When a wurtzite AlAs(11-20) slab (16.0 Å film) is calculated with PBEsol, the ionization potential (IP) is 5.35 eV. When AlAs (F-43m) is measured, the ionisation energy is 6 eV.

When a GeSiO4(010) slab (Cmmm, orthorhombic) (6.2 Å film) is calculated with PBEsol, the ionization potential (IP) is 8.03 eV.

When a sheet of 1T-SnSe2 (P-3m1) (5 layers) is calculated with HSE06@PBE, the ionization potential (IP) is 6.24 eV.

When a sheet of Sb2SeTe2 is calculated with PBE+D3(BJ), the ionization potential (IP) is 4.80 eV.